Computed values

With AFQMC, we obtain for NiAs-type MgTe in P63/mmc an E_coh of 3.033 eV atom⁻¹. In the lab, MgTe (phase not stated) shows a cohesive energy of 132 kcal/mol (four-coordinate structure).

Calculations on a 2D form of PbAt2 (two layers, parallel, At over a deeper At) with SCAN+rVV10 yield an interlayer binding energy of the bilayer of 0.188 J/m^2.

With MS-B86bl, we obtain for SnGaCr2V2C2 in P3m1, no. 156 (1 + 1 superlattice) a magnetic moment of 0.24 μ_B/atom.

With DFT (PBEsol), we obtain for the Hf-Ir compound Hf2Ir3 in I4/mmm, no. 139 a density of states within about 0.4 eV of the Fermi energy of 0.763 states/eV per atom.

With r2SCAN meta-GGA, we obtain for ordered NbMo2.5W2.5 in P2/c, no. 13 (2 + 2 superlattice) a density of states within about 0.4 eV of the Fermi energy of 0.458 states/eV per atom.

With MS1, we obtain for Pd2ErYAs2P2 in P4mm, no. 99 (1 + 1 superlattice) (remark: doubtful: it includes the strain energy of another functional's geometry) a formation energy from the elements of -0.98 eV atom⁻¹.

Calculations on a 2D form of Co2AsTe2 (two layers, turned 180°, Te over Te) with DFT-LDA yield a density of states within about 0.2 eV of the Fermi energy of 0.612 states/eV per atom and an interlayer binding energy of the bilayer of 0.139 J/m^2.

With revTPSS, we obtain for lanthanum nickel tin silicide (LaNiSnSi) in Cmcm, no. 63 (remark: doubtful: it includes the strain energy of another functional's geometry) a formation energy from the elements of -0.81 eV atom⁻¹.